With rev-vdW-DF2, we obtain for NO on Cl/Ir(111) at an Cl precoverage of 7.8 atoms/nm² (1.03 nm² cell) (remark: the layer rearranges into a higher form than its reference, and a lower one may exist; the search may have missed a lower arrangement of the layer) a net charge of the adsorbed species by Bader analysis of -0.10 e, a ΔWF on adsorption of -0.15 eV and a maximum harmonic vibrational wavenumber of the adsorbate of 1872 cm-1.

With r2SCAN+rVV10, we obtain for N2O on fluorinated r-SnO2(110) with terminal and bridging F densities of 4.7 and 4.7 nm⁻² (coverage 0.78 per nm², intact) a net charge of the adsorbed species by Bader partitioning of 0.01 e and a vacuum level shift upon adsorption of -0.09 eV.

With rev-vdW-DF2, we obtain for Al(CH3CH(CH2)CH3)3 adsorbed on Al/Ni-terminated NiAl(110) precovered with 6.1 Cl per nm² (1.64 nm² cell) (remark: the layer rearranges into a higher form than its reference, and a lower one may exist; an adsorbed state may be short-lived; it may split as it lands; the search may have missed a lower arrangement of the layer) a net charge of the adsorbed species by Bader analysis of 0.11 e, a ΔWF on adsorption of -0.02 eV and a maximum harmonic vibrational wavenumber of the adsorbate of 3011 cm-1.

Calculations on SiH2Cl/Si-terminated CoSi2(111) with an Co precoverage of 5.4 nm⁻² (1.12 nm² cell) with rev-vdW-DF2 yield a net charge of the adsorbed species by Bader analysis of -0.01 e, a ΔWF on adsorption of 0.08 eV and a maximum harmonic vibrational wavenumber of the adsorbate of 1514 cm-1.

With rev-vdW-DF2, we obtain for NiCl on Ni/Si-terminated NiSi(111) with 3.5 preadsorbed N(CH3)2 per nm² (1.16 nm² cell) a net charge of the adsorbed species by Bader analysis of -0.77 e, a ΔWF on adsorption of 0.61 eV and a maximum harmonic vibrational wavenumber of the adsorbate of 351 cm-1.

With rev-vdW-DF2, we obtain for Rh(EtCp)(CO)2 adsorbed on Rh(111) precovered with 10.2 O per nm² (1.57 nm² cell) a net charge of the adsorbed species by Bader analysis of 0.37 e, a ΔWF on adsorption of -1.35 eV and a maximum harmonic vibrational wavenumber of the adsorbate of 3188 cm-1.

Calculations on Mo(CH2CHCHCH2)3 adsorbed on Mo(110) precovered with 1.7 CH2CHCHCH2 per nm² (1.75 nm² cell) with rev-vdW-DF2 yield a net charge of the adsorbed species by Bader analysis of -2.97 e, a ΔWF on adsorption of -0.45 eV and a maximum harmonic vibrational wavenumber of the adsorbate of 3036 cm-1.

With r2SCAN+rVV10, we obtain for Zr(NMe2)4 adsorbed on hydroxylated monoclinic HfO2(001), with 7.6 bridging OH per nm² (coverage 0.95 per nm², intact) (remark: at best metastable, as a reacted form is lower in r2SCAN+rVV10) a net charge of the adsorbed species by Bader partitioning of 0.12 e and a vacuum level shift upon adsorption of -0.67 eV.

Calculations on adsorbed cyclo[CH2CHCHCHCHCHCHCH] on η2-phase CuAl(001) with Al/Cu termination (lattice axes ordered b < c < a) with rev-vdW-DF2 yield a net charge of the adsorbed species by Bader analysis of -1.77 e, a Δφ on adsorption at 1.23 nm² per adsorbate of 0.04 eV and a maximum harmonic vibrational wavenumber of the adsorbate of 3033 cm-1.

With rev-vdW-DF2, we obtain for SiCH3 adsorbed on Sc/Si-terminated ScSi(010) (axes c < a < b) a net charge of the adsorbed species by Bader analysis of -0.83 e, a Δφ on adsorption at 1.16 nm² per adsorbate of 0.21 eV and a maximum harmonic vibrational wavenumber of the adsorbate of 2965 cm-1.

With rev-vdW-DF2, we obtain for adsorbed CHCCHCC on CoAl(110) (mixed Al/Co termination, I precoverage 3.3 nm⁻²) (0.91 nm² cell) a net charge of the adsorbed species by Bader analysis of -2.08 e, a ΔWF on adsorption of -0.08 eV and a maximum harmonic vibrational wavenumber of the adsorbate of 3030 cm-1.

Calculations on atomic O adsorbed on Ru(10-15) precovered with 2.2 tmm per nm² (1.35 nm² cell, tmm: trimethylenemethane) with rev-vdW-DF2 (remark: the layer rearranges into a lower form than its reference; the search may have missed a lower arrangement of the layer) yield a net charge of the adsorbed species by Bader analysis of -0.84 e, a ΔWF on adsorption of 0.14 eV and a maximum harmonic vibrational wavenumber of the adsorbate of 552 cm-1.

With rev-vdW-DF2, we obtain for CH3* on Si-terminated IrSi(011) (b < a < c) at a preadsorbed F coverage of 5.1 nm⁻² (1.57 nm² cell) a net charge of the adsorbed species by Bader analysis of -0.04 e, a ΔWF on adsorption of -0.15 eV and a maximum harmonic vibrational wavenumber of the adsorbate of 3076 cm-1.

With rev-vdW-DF2, we obtain for Cl(ads) on NiSi2(111) (Si termination, PF3 precoverage 1.7 nm⁻²) (1.15 nm² cell) (remark: an adsorbed state may be short-lived) a net charge of the adsorbed species by Bader analysis of -0.73 e, a ΔWF on adsorption of 0.19 eV and a maximum harmonic vibrational wavenumber of the adsorbate of 306 cm-1.

Calculations on Sn(NMe2)4 adsorbed on bare θ-TaN(0001), ending in Ta (coverage 1.12 per nm², intact) with r2SCAN+rVV10 (remark: the surface is metastable, as it has a lower form; at best metastable, as a reacted form is lower in r2SCAN+rVV10) yield a net charge of the adsorbed species by Bader partitioning of -0.07 e and an adsorbate-induced work-function shift, Δφ of -1.57 eV.

With r2SCAN+rVV10, we obtain for Ru(EtCp)2 adsorbed on bare wurtzite ZnO(10-10) (coverage 0.54 per nm², intact) a net charge of the adsorbed species by Bader partitioning of 0.20 e and a vacuum level shift upon adsorption of -0.93 eV.